DFT results

crystal; symmetry; case; theory; remark; result
amorphous InGaZnO_x (In/Ga/Zn molar ratio 10/1/1); -; "O atom (bonded to 4 In; 3.16 Å from the defect) at an O vacancy (charge +2; the missing O was bonded to 4 In; nearest metals In at 2.3 Å, In at 2.4 Å, In at 2.4 Å, In at 2.8 Å and In at 3.4 Å)"; LAK on r2SCAN geometries; "such values missed their lab check; a learned potential made the glass"; quadrupole coupling C_Q of ¹⁷O -0.66 MHz
the gas-phase reaction SiH3(OEt) → SiH2 + EtOH; -; -; ωB97M-V//PBE0-D3(BJ); not checked against measurements; "activation enthalpy at 298 K (one step) 315.1 kJ/mol; Gibbs energy of activation at 298 K and 1 bar (one step) 314 kJ/mol; Gibbs energy of activation at 500 K and 1 bar (one step) 313 kJ/mol; Gibbs energy of activation at 700 K and 1 bar (one step) 311 kJ/mol"
H-terminated Si(100)-(2×1), one H per surface dimer atom; -; reaction Si-H* + BuPO3H2 → Si-O2P(OH)Bu* + H2 (BuPO3H2 = butylphosphonic acid), lateral cell area: 1.18 nm²; r2SCAN+rVV10; this method missed its lab check on barriers; "activation barrier (from the adsorbed state) 0.83 eV; transition-state energy (relative to the separated reactants) 0.16 eV"
gas-phase silyl group transfer between InF3 and SiH4 producing In(SiH3)F2 and HF; -; -; ωB97X-D3(BJ); -; "reaction entropy at 298 K and 1 bar 13.4 J/(mol K); zero-point contribution to the reaction enthalpy 2.7 kJ/mol"
gas-phase reaction PbMe4 → PbMe3 + Me; -; -; a collision-limit estimate on PBE0-D3(BJ); not checked against measurements; "log10 of an upper bound on the high-pressure rate constant in s⁻¹ (200 °C) -6.7; log10 of an upper bound on the high-pressure rate constant in s⁻¹ (300 °C) -2.2; log10 of an upper bound on the high-pressure rate constant in s⁻¹ (400 °C) 0.9"
sulfur at the symmetric [-111] tilt boundary Σ7 (321) of bcc molybdenum; -; GB solute coverage = 1.08 atoms nm⁻²; DFT-r2SCAN; this method missed its lab check; segregation energy from its most stable site in bulk Mo (negative if bound) (most stable site) -2.47 eV
hexagonal Ti5Si3; P63/mcm; Au_{Ti}, lowest of the nonequivalent sites, elemental-reference or zero-vacancy-energy bounds for the rich limits, equilibrium with other compounds disregarded; optB86b-vdW on r2SCAN geometries; not checked against measurements; "solution energy (Ti-rich, Au from bulk Au) 1.23 eV; solution energy (Si-rich, Au from bulk Au) -0.01 eV"
isolated neutral Mg–P atom pair; -; unrestricted formalism, lowest electronic state obtained; scalar-relativistic Hartree-Fock; unlike r2SCAN's; "net number of unpaired spins (0.125 Å apart) 1; net number of unpaired spins (0.15 Å apart) 1; net number of unpaired spins (0.45 Å apart) 3; net number of unpaired spins (2 Å apart) 3; net number of unpaired spins (2.2 Å apart) 3"